Calculated properties

Formula & Space group & Theory & Result \\
\hline
SrNiAgGe2 & I-4m2 & DFT-r2SCAN & electrons per atom (filled shells, Ni 3d) 8.9; band centre from the Fermi level (filled shells, Ni 3d) -1.49 eV; electrons per atom (filled shells, Ag 4d) 9.7; band centre from the Fermi level (filled shells, Ag 4d) -5.59 eV; electrons per atom (filled shells, Ge 4s) 1.6; band centre from the Fermi level (filled shells, Ge 4s) -8.73 eV \\
Mg2ZrNi & P4mm & DFT-r2SCAN & electrons per atom (filled shells, Zr 4d) 3.4; band centre from the Fermi level (filled shells, Zr 4d) -1.96 eV; electrons per atom (filled shells, Ni 3d) 8.9; band centre from the Fermi level (filled shells, Ni 3d) -2.10 eV \\
V3FeGa2 & Cmmm & DFT-r2SCAN & electrons per atom (filled shells, Ga 4p) 2.5; band centre from the Fermi level (filled shells, Ga 4p) -3.80 eV \\
Cs2AuBr4 & P4/mmm & r2SCAN+rVV10 & electrons per atom (filled shells, Cs 5p) 6.0; band centre from the valence band top (filled shells, Cs 5p) -7.78 eV; electrons per atom (filled shells, Au 5d) 9.5; band centre from the valence band top (filled shells, Au 5d) -3.77 eV; electrons per atom (filled shells, Br 4p) 5.5; band centre from the valence band top (filled shells, Br 4p) -2.47 eV \\
La5Ga2Bi & I4/mcm & DFT-r2SCAN & electrons per atom (filled shells, Ga 4p) 2.1; band centre from the Fermi level (filled shells, Ga 4p) -1.16 eV; electrons per atom (filled shells, Bi 6s) 1.6; band centre from the Fermi level (filled shells, Bi 6s) -10.93 eV; electrons per atom (filled shells, Bi 6p) 3.7; band centre from the Fermi level (filled shells, Bi 6p) -2.57 eV \\
Sc12In3Al & P4/mmm & DFT-r2SCAN & electrons per atom (filled shells, Al 3p) 2.8; band centre from the Fermi level (filled shells, Al 3p) -1.82 eV \\
Ba3ZrNb5O12 & P4/nmm & DFT-r2SCAN & electrons per atom (filled shells, O 2p) 5.0; band centre from the Fermi level (filled shells, O 2p) -5.66 eV \\
ZrCrAs & P-62m & DFT-r2SCAN & electrons per atom (filled shells, Zr 4d) 3.3; band centre from the Fermi level (filled shells, Zr 4d) -2.46 eV; electrons per atom (filled shells, Cr 3d) 5.1; band centre from the Fermi level (filled shells, Cr 3d) -1.94 eV; electrons per atom (filled shells, As 4s) 1.5; band centre from the Fermi level (filled shells, As 4s) -12.30 eV \\
RbSeO2Cl & P21/m & DFT-r2SCAN & electrons per atom (filled shells, O 2p) 4.8; band centre from the valence band top (filled shells, O 2p) -2.31 eV \\
Ca6N3H2I & P-3m1 & DFT-r2SCAN & electrons per atom (filled shells, N 2p) 4.9; band centre from the valence band top (filled shells, N 2p) -0.56 eV; electrons per atom (filled shells, H 1s) 1.6; band centre from the valence band top (filled shells, H 1s) -3.19 eV; electrons per atom (filled shells, I 5p) 5.7; band centre from the valence band top (filled shells, I 5p) -3.03 eV \\
Ni4GeSb & Cmcm & DFT-r2SCAN & electrons per atom (filled shells, Sb 5s) 1.6; band centre from the Fermi level (filled shells, Sb 5s) -10.80 eV; electrons per atom (filled shells, Sb 5p) 3.5; band centre from the Fermi level (filled shells, Sb 5p) -5.15 eV \\
LaAuGa4 & P21/m & DFT-r2SCAN & electrons per atom (filled shells, La 5d) 2.3; band centre from the Fermi level (filled shells, La 5d) -2.88 eV; electrons per atom (filled shells, La 4f) 0.2; band centre from the Fermi level (filled shells, La 4f) -1.52 eV; electrons per atom (filled shells, Au 5d) 9.4; band centre from the Fermi level (filled shells, Au 5d) -5.87 eV \\
Ag3Bi3TiS8 & R-3m & DFT-r2SCAN & electrons per atom (filled shells, Ag 4d) 9.8; band centre from the valence band top (filled shells, Ag 4d) -3.51 eV; electrons per atom (filled shells, Bi 6s) 2.0; band centre from the valence band top (filled shells, Bi 6s) -10.66 eV; electrons per atom (filled shells, Bi 6p) 2.2; electrons per atom (filled shells, Ti 3d) 2.5 \\
La3RuBr3 & I4132 & r2SCAN+rVV10 & electrons per atom (filled shells, La 5d) 1.9; band centre from the Fermi level (filled shells, La 5d) -2.47 eV; electrons per atom (filled shells, La 4f) 0.2; band centre from the Fermi level (filled shells, La 4f) -2.19 eV; electrons per atom (filled shells, Ru 4d) 7.4; band centre from the Fermi level (filled shells, Ru 4d) -2.02 eV \\
CuSbAsO6 & C2/c & r2SCAN+U & electrons per atom (filled shells, As 4s) 0.7; band centre from the valence band top (filled shells, As 4s) -9.67 eV; electrons per atom (filled shells, As 4p) 1.1; band centre from the valence band top (filled shells, As 4p) -5.54 eV; electrons per atom (filled shells, O 2p) 5.0; band centre from the valence band top (filled shells, O 2p) -2.82 eV \\
Rb3Ce2ThSe6 & C2/m & r2SCAN+rVV10 & electrons per atom (filled shells, Th 5f) 0.6; band centre from the Fermi level (filled shells, Th 5f) -3.38 eV; electrons per atom (filled shells, Se 4p) 4.8; band centre from the Fermi level (filled shells, Se 4p) -3.90 eV \\
Zr4InAsN2 & P-6m2 & DFT-r2SCAN & electrons per atom (filled shells, As 4s) 1.5; band centre from the Fermi level (filled shells, As 4s) -11.56 eV; electrons per atom (filled shells, As 4p) 3.7; band centre from the Fermi level (filled shells, As 4p) -3.47 eV; electrons per atom (filled shells, N 2p) 4.0; band centre from the Fermi level (filled shells, N 2p) -5.38 eV \\
HfCo4Al8 & I4/mmm & DFT-r2SCAN & electrons per atom (filled shells, Hf 5d) 3.2; band centre from the Fermi level (filled shells, Hf 5d) -2.54 eV; electrons per atom (filled shells, Co 3d) 8.1; band centre from the Fermi level (filled shells, Co 3d) -1.69 eV; electrons per atom (filled shells, Al 3p) 2.3; band centre from the Fermi level (filled shells, Al 3p) -4.10 eV \\
YAg2ScS4 & P2/m & DFT-r2SCAN & electrons per atom (filled shells, Ag 4d) 9.9; band centre from the valence band top (filled shells, Ag 4d) -2.96 eV; electrons per atom (filled shells, Y 4d) 1.8; electrons per atom (filled shells, Sc 3d) 1.6; electrons per atom (filled shells, S 3p) 4.9; band centre from the valence band top (filled shells, S 3p) -2.79 eV \\
Sc4V2Zn3C3 & C2/c & DFT-r2SCAN & electrons per atom (filled shells, C 2p) 3.4; band centre from the Fermi level (filled shells, C 2p) -3.07 eV \\
C5H7N11O6 & P-1 & r2SCAN+rVV10 & electrons per atom (filled shells, C 2p) 2.3; band centre from the valence band top (filled shells, C 2p) -5.45 eV; electrons per atom (filled shells, H 1s) 0.5; band centre from the valence band top (filled shells, H 1s) -7.60 eV; electrons per atom (filled shells, O 2p) 4.4; band centre from the valence band top (filled shells, O 2p) -3.64 eV \\
Ba2Au & Pbca & DFT-r2SCAN & electrons per atom (filled shells, Ba 5p) 6.0; band centre from the Fermi level (filled shells, Ba 5p) -14.59 eV; electrons per atom (filled shells, Au 5d) 9.8; band centre from the Fermi level (filled shells, Au 5d) -4.74 eV \\
Zn2CoF6 & C2/c & r2SCAN+U & electrons per atom (filled shells, Zn 3d) 10; band centre from the valence band top (filled shells, Zn 3d) -4.10 eV; electrons per atom (filled shells, Co 3d) 7.1; band centre from the valence band top (filled shells, Co 3d) -2.04 eV; electrons per atom (filled shells, F 2p) 5.8; band centre from the valence band top (filled shells, F 2p) -3.74 eV \\
Rb3U2Ge2O11 & P21/c & r2SCAN+U & electrons per atom (filled shells, Rb 4p) 6.0; band centre from the valence band top (filled shells, Rb 4p) -10.08 eV; electrons per atom (filled shells, U 6d) 1.6; band centre from the valence band top (filled shells, U 6d) -4.01 eV; electrons per atom (filled shells, U 5f) 2.5; band centre from the valence band top (filled shells, U 5f) -2.20 eV \\